* monoclinic NiCsO2 in C2/m, no. 12: r²SCAN+U shifted to the HSE06 gap Abbe number 8.9
* triclinic AlKBr6 in P1, no. 1: r²SCAN+rVV10 shifted to the HSE06 gap Abbe number 13
* tetragonal KClF in I4/mmm, no. 139: r²SCAN shifted to the HSE06 gap Abbe number 25
* RbF2 in I4/mmm: r²SCAN shifted to the HSE06 gap Abbe number 28
* C4H8N10O2 in P-1: r²SCAN+rVV10 shifted to the HSE06 gap Abbe number 11
* triclinic C15H9BrCl2O in P-1, no. 2: r²SCAN+rVV10 shifted to the HSE06 gap Abbe number 7.6
* FrF2 in I4/mmm: r²SCAN shifted to the HSE06 gap Abbe number 23
* triclinic C13H8BrN3O in P-1, no. 2: r²SCAN+rVV10 shifted to the HSE06 gap Abbe number 12
* hexagonal CsF5 in P63/mmc, no. 194: r²SCAN shifted to the HSE06 gap Abbe number 19
* orthorhombic CuCs2Cl3F in Immm, no. 71: r²SCAN+rVV10 shifted to the HSE06 gap Abbe number 7.1
* monoclinic PdLiNaF5 in C2/c, no. 15: r²SCAN shifted to the HSE06 gap Abbe number 6.5
* orthorhombic Li5VO9P2 in Ibam, no. 72: r²SCAN+U shifted to the HSE06 gap Abbe number 9.2
* BaMgF6 in C2/m: r²SCAN shifted to the HSE06 gap Abbe number 6.5
* monoclinic K2CdN12 in C2/m, no. 12: r²SCAN shifted to the HSE06 gap Abbe number 26
* triclinic C34H30O8 in P-1, no. 2: r²SCAN+rVV10 shifted to the HSE06 gap Abbe number 4.9
* triclinic C14H26N4 in P-1, no. 2: r²SCAN+rVV10 shifted to the HSE06 gap Abbe number 11